DFT results

1. Nb5Si3 in I4/mcm: r2SCAN ε_1 at 633 nm 0.38, imaginary dielectric function ε_2(633 nm) 21
2. Ba2NiPaO6 in Fm-3m: r²SCAN+U ε_1 at 633 nm 2.4, imaginary dielectric function ε_2(633 nm) 0.37